Calculated properties

β-Si3N4, C–P complex (C(N)–P(Si)), charge +1, Cs symmetry, atom: the defect's C, with 1 P and 2 Si as neighbours; PBEsol at r²SCAN's lattice; ω_E (stiffest axis, all other atoms clamped): 916 cm⁻¹
wurtzite GaN, H interstitial defect (H(i)), charge -1, C3v symmetry, atom: the defect's H, with 3 Ga as neighbours; DFT (r2SCAN); ω_E (stiffest axis, all other atoms clamped): 1444 cm⁻¹; Einstein wavenumber along the intermediate principal axis (all other atoms fixed): 1429 cm⁻¹; ν̃_E (softest axis, all other atoms fixed): 1229 cm⁻¹
4H-SiC [P63mc], F–O complex (F(i)–O(i)), 4H polytype, charge +1, Cs symmetry, atom: the defect's O, with 1 C and 2 Si as neighbours; DFT (r2SCAN); ω_E (stiffest axis, all other atoms clamped): 925 cm⁻¹; Einstein wavenumber along the intermediate principal axis (all other atoms fixed): 606 cm⁻¹; ν̃_E (softest axis, all other atoms fixed): 322 cm⁻¹
diamond cubic Si, Al–F complex (Al(Si)–F(i)), charge 0, C1 symmetry, atom: the defect's Al, with 1 F and 3 Si as neighbours; DFT (r2SCAN); ω_E (stiffest axis, all other atoms clamped): 375 cm⁻¹; Einstein wavenumber along the intermediate principal axis (all other atoms fixed): 369 cm⁻¹; ν̃_E (softest axis, all other atoms fixed): 363 cm⁻¹
quartz (SiO2) [P3221], C interstitial defect (C(i)), charge -2, C1 symmetry, atom: the defect's C, with 1 O and 2 Si as neighbours; HSE06 at r²SCAN's lattice; ω_E (stiffest axis, all other atoms clamped): 1018 cm⁻¹
monoclinic HfO2 [P21/c], C on O's site next to Ta on Hf's site, charge +3, at a 3-fold site of O, C1 symmetry, atom: the defect's C, with 2 O, 1 Ta and 2 Hf as neighbours; DFT (r2SCAN) (remark: the structure may be metastable in r2SCAN); ω_E (stiffest axis, all other atoms clamped): 883 cm⁻¹; Einstein wavenumber along the intermediate principal axis (all other atoms fixed): 672 cm⁻¹; ν̃_E (softest axis, all other atoms fixed): 429 cm⁻¹
α-Al2O3, H–H complex (H(i)–H(i)), charge +2, C1 symmetry, atom: the other of the defect's two H, with 1 O as neighbours; DFT (r2SCAN); ω_E (stiffest axis, all other atoms clamped): 3160 cm⁻¹; Einstein wavenumber along the intermediate principal axis (all other atoms fixed): 1221 cm⁻¹; ν̃_E (softest axis, all other atoms fixed): 988 cm⁻¹